Simulation summary

When an In atom (bonded to 4 O at 2.04 to 2.19 Å) in a-InGaZnO4 (cooling rate 3 K/ps) (defect-free, quenched sample 7) is calculated with LAK on r2SCAN geometries (remark: such values missed their lab check, which had only other elements; a learned potential made the glass), the quadrupole coupling C_Q of ¹¹⁵In is -309 MHz.